Calculated properties

compound, space group, case, functional, remark, result
orthorhombic Co7Si, Fmm2, -, DFT-r2SCAN, -, atomic volume 11 Å³/atom
tetragonal Na2CsSbSe4, I-42m, (001) facet, r2SCAN+rVV10, perhaps lowered by a distortion, surface formation energy 0.3 J/m2
TaAl, Fd-3m, -, r2SCAN+rVV10, -, D_calc 10.47 g/cm³; cohesive energy per atom 6.03 eV atom⁻¹; Fermi-level density of states 0.718 per eV per atom
Hf4CoPd5Sn4, P-42m, -, DFT-PBEsol, -, total magnetic moment per atom 0.0 μ_B/atom
SrMgPF, P4/nmm, -, DFT-r2SCAN, -, total magnetic moment per atom 0.0 μ_B/atom
cubic Ni2Pb2O7, Fd-3m, -, DFT-r2SCAN, -, E_f -0.9 eV atom⁻¹
rhombohedral Be23Fe4B4, R-3m, -, DFT-r2SCAN, -, D_calc 3.34 g/cm³; cohesive energy per atom 4.29 eV atom⁻¹; Fermi-level density of states 0.10 per eV per atom
Mn2ZnC, P63/mmc, -, DFT-r2SCAN, -, E_f -0.1 eV atom⁻¹